{"formula": "Si(100)-(2×1), with one NH2 and one H on each dimer, and every NH2 on the same side of the row", "case": "reaction N-H* + Hf(NEtMe)4 → N-Hf(NEtMe)3* + HNEtMe (first ligand exchange), 1.18 nm² cell", "xc": "r2SCAN+rVV10", "remark": "not checked against measurements", "adsorption energy before reaction, E(adsorbed) − E(separated) [eV]": -0.94, "energy of the separated products relative to the separated reactants [eV]": -0.66, "E(separated products, best site found) − E(separated reactants) [eV]": -0.87, "reaction energy from separated reactants to adsorbed products, before desorption [eV]": -1.10, "ΔE_des of the gaseous product [eV]": 0.44}
{"formula": "low-quartz SiO2 (0001) surface capped with F at 9.7 atoms per nm²", "case": "etch step (*O)SiF3 + CF2(g) → SiF3-CF2-*O (CF2 inserting into the Si-O back bond; once the site has reacted with 1 HF), 1.44 nm² surface cell", "xc": "RPBE//r2SCAN+rVV10", "remark": "not checked against measurements", "E_ads = E(surface + reactant) − E(surface) − E(reactant) [eV]": 0.09, "relative energy of the product (separated reactants = 0) [eV]": 0.05}
{"formula": "AlN(10-10) surface with one OH on every surface Al atom and one H on every surface N atom", "case": "etch step *Al + *OH + HF(g) → *Al-F + H2O(g) (HF turning OH into H2O), 0.93 nm² surface cell", "xc": "RPBE//r2SCAN+rVV10", "remark": "not checked against measurements; the surface is metastable, as it has a lower form", "E_ads = E(surface + reactant) − E(surface) − E(reactant) [eV]": -0.41, "ΔE_rxn with reactants and products at infinite separation [eV]": -0.51, "E(separated products) − E(separated reactants) at the best site found [eV]": -0.51, "reaction energy from separated reactants to adsorbed products [eV]": -0.20, "E_des of the gaseous product [eV]": -0.30}
{"formula": "otherwise H-covered Si(001) with a (2×1) reconstruction", "case": "reaction C2H4(g) → C2H4* (addition to dangling bonds; one C atom bonds to each site) at the two atoms of one dimer (bare Ge and bare Ge), 2.36 nm² surface cell", "xc": "r2SCAN+rVV10", "remark": "not checked against measurements", "adsorption energy before reaction, E(adsorbed) − E(separated) [eV]": -0.70, "product energy referenced to the separated reactants [eV]": -1.60}
{"formula": "β-Si3N4(0001) with NH2 and NH coverages of 6.0 and 6.0 nm⁻²", "case": "etch step (*N)2(*NH)Si(SH) + HF(g) → (*N)2SiF(SH) + *NH2 (HF breaking the Si-N back bond (to *NH)), 1.50 nm² surface cell", "xc": "rev-vdW-DF2//r2SCAN+rVV10", "remark": "not checked against measurements", "E_ads = E(surface + reactant) − E(surface) − E(reactant) [eV]": -0.69, "relative energy of the product (separated reactants = 0) [eV]": 1.35}
{"formula": "Cl-passivated Ge(111)", "case": "reaction SiH4(g) + Cl* → SiH3* + HCl(g) (exchange with a surface group; the two bonds swap partners) at a surface Ge atom, 1.25 nm² surface cell", "xc": "RPBE//r2SCAN+rVV10", "remark": "not checked against measurements", "adsorption energy before reaction, E(adsorbed) − E(separated) [eV]": 0.07, "energy of the separated products relative to the separated reactants [eV]": 0.29, "reaction energy from separated reactants to adsorbed products, before desorption [eV]": 0.32, "ΔE_des of the gaseous product [eV]": -0.03}